r²SCAN predicts that the (110) Fe₆Ge₅ surface (space group #12) (top layer 2 Ge, then Fe) has a work function of 4.6 eV.
r²SCAN predicts that the (011) Ca₂Ir₂In surface (space group #71) (top layer a half layer of In, then CaIr) has a work function of 3.6 eV.
r²SCAN+rVV10 predicts that the (001) surface of C9H7AgBF4N7 (space group P21/m) (ending in 2 F over B) has a tensile surface stress averaged over directions of 0.0 N/m.
HSE predicts that the (112) CoCrO₄ surface (space group #63) (top layer O, then O, from the bulk band edges) has an electron affinity of 5.5 eV.
r²SCAN+rVV10 gives the (111̄) ZnSnSbAs surface (space group #9) (top layer a half layer of Zn, then As and Zn and, on the other side, top layer a half layer of Zn, then Sb) a mean surface energy of 0.79 J/m² and a mean tensile surface stress averaged over directions of 1.0 N/m.
r²SCAN gives the (101) Sc₂MgPd₄Al surface (space group #123) (top layer a half layer of MgAl, then 2 Pd) an outer atoms move out from slab middle (Mg) of -0.01 Å and an outer atoms move out from slab middle (Al) of -0.33 Å.
r²SCAN+rVV10 predicts that the (100) HfGe₂F₈ surface (space group #12) (top layer Ge, then 3 F, from the bulk band edges) has an ionization potential of 7.6 eV.
r²SCAN+rVV10 with HSE06 band edges gives W on Mo's site in WMoSe4 (space group P-6m2) (in the growth that favours it most) a formation energy with Fermi level at valence band top (charge 0) of 0.02 eV.
r²SCAN+rVV10 with HSE06 band edges gives Sn vacancy in Ag2HgSnS4 (space group I-42m) (remark: further charges may be stable) a zero phonon line (hole capture at charge 0) of 0.53 eV, a relaxation energy (hole capture at charge 0) of 0.27 eV, a mean phonon energy (hole capture at charge 0) of 13 meV and a classical barrier to nonradiative capture (hole capture at charge 0) of 0.07 eV.
HSE gives the (001) BaLaBS₄ surface (space group #11) (top layer Ba, then S, from the bulk band edges) an electron affinity of 0.9 eV.
r²SCAN predicts that the (001) Na₂Si₂O₅ surface (space group #14) (top layer Na, then NaO, from the bulk band edges) has an electron affinity of 0.0 eV.
HSE predicts that the (101̄0) Dy₃CuGeS₇ surface (space group #173) (top layer a half layer of Cu, then 2 S, from the bulk band edges) (remark: 4f levels left out) has an ionization potential of 6.1 eV.